Simulation summary

Within SevenNet-0 (machine-learned potential), ZrSiC$_{2}$ [P6$_{3}$mc] is found to have a C$_{44}$ of 41.33 GPa and a Poisson's ratio ν$_{H}$ in the Hill approximation of 0.349. Within DFT (PBEsol), a (110) slab of niobium diarsenide [I4/mmm] (9.6 Å thick layer) is found to have a WF of 4.31 eV. Within DFT (r2SCAN), a (10-10) film of GaAs (about 10 Å thick) is found to have a valence band maximum below the vacuum level of 5.12 eV. Within DFT (PBE), a Fe dopant on an Al site (FeAl) in AlCo$_{2}$Si$_{2}$ [P-3m1] (1 of 6 replaced) is found to have a substitutional energy of 1.16 eV. Within DFT (PBE), a Se dopant on a Sb site (SeSb) (3-fold site) in InB$_{3}$P$_{2}$Sb$_{2}$ [Pm] (with 25% selenium) is found to have an electronic DOS in a window of about ±0.4 eV centered on the Fermi energy of 0.243 states/eV per atom. A thin (001)-oriented layer of Fe$_{2}$MgO$_{3}$ (ca. 13 Å thick) was studied in DFT (PBEsol), where its WF equals 3.39 eV. The (10-10) surface of PdCo2 [P-3m1] (6.8 Å film) was studied in DFT (PBE), where its electronic DOS in a window of about ±0.2 eV centered on the Fermi energy equals 1.126 states/eV per atom, its spin polarization near the Fermi level equals -72.98 % and its largest on-site spin moment equals 1.965 μB. Ba$_{3}$N [P-31m] was studied in DFT (r2SCAN), where its electronic DOS in a window of about ±0.4 eV centered on the Fermi energy equals 0.767 states/eV per atom. Within PBE+D3, CuAgNa$_{2}$I$_{4}$ [P-42m] is found to have a K$_{0}$ of 20 GPa. Within MACE-MPA-0 (machine-learned potential), Ni$_{2}$Pd$_{4}$Ge$_{3}$ [Amm2] is found to have an atomic volume of 14.3 Å³ per atom. Within DFT-LDA, Ti$_{2}$AlKO$_{6}$ [Amm2] is found to have a computed smallest direct gap of 3.053 eV. A neutral Ni vacancy defect (VNi) in NiW [P4/mmm] (simulation box of 32 atoms) was studied in rev-vdW-DF2, where its electronic DOS in a window of about ±0.4 eV centered on the Fermi energy equals 0.863 states/eV per atom.